We ran r²SCAN + transition-state theory with a kT/h prefactor on missing O atom near the interface of amorphous SiO₂ with amorphous InGaZnO₄, atomistic model 2 (2.3 Å into the amorphous InGaZnO4 from interface 1, total charge +1, reaction: H in the O vacancy → the vacancy + H on a nearby anion) (remark: one path at one site in one model; may include a change elsewhere in the stack; the products have a lower arrangement; the end differs between HSE06 and r2SCAN; not checked against measurements) and found that its log10(k_reverse [s⁻¹]) at 125 °C, incl. ZPE is -4.0 and its log10(k_reverse [s⁻¹]) at 400 °C, incl. ZPE is 3.1. When a regular Si-Si bond near the interface of SiO2 on Si(001) (model 3) (1.6 Å into the Si from interface 1, total charge 0, reaction: Si-Si + H2 → Si-H + H-Si) is calculated with HSE06 + transition-state theory with a kT/h prefactor (remark: one path at one site in one model; not checked against measurements), the log10(k_reverse [s⁻¹]) at 125 °C, incl. ZPE is -6.9 and the log10(k_reverse [s⁻¹]) at 400 °C, incl. ZPE is 1.4.